Calculated properties

[DFT-r2SCAN] RuTi in Pm-3m, Sc on Ti's site: QTAIM atomic charge q(Sc) = 1.50 e, Sc site moment, m(Sc) = 0 Bohr magnetons, relaxation volume = 3.6 Å^3, shortest Sc-Ru interatomic distance = 2.70 Å, shortest Sc-Ti interatomic distance = 3.08 Å
[r²SCAN+rVV10] one Sc atom on suspended single-layer 1H-WS2 with a pair of neighbouring V_S in the upper face, where it lands from below: electrons lost by Sc according to Bader charge analysis = 1.45 e, Hirshfeld-partitioned spin magnetization on Sc = 0.67 Bohr magnetons, net spin magnetization = 1 Bohr magnetons, nearest-neighbour Sc–S distance = 2.37 Å, nearest-neighbour Sc–W distance = 3.30 Å
[r²SCAN+rVV10] one Sc atom on free-standing monolayer InSe with one Se vacancy in the upper face, where it lands from above: electrons lost by Sc according to Bader charge analysis = 1.38 e, Hirshfeld-partitioned spin magnetization on Sc = 0.57 Bohr magnetons, net spin magnetization = 1 Bohr magnetons, nearest-neighbour Sc–Se distance = 2.67 Å, nearest-neighbour Sc–In distance = 2.86 Å
[DFT-r2SCAN] GaN, complex of substitutional Sc on the Ga site and substitutional O on the N site, charge +1, atom: Sc with 3 N at 2.04 to 2.06 Å and 1 O at 2.08 Å, part of the defect: ground-state Bader charge of Sc = 1.90 e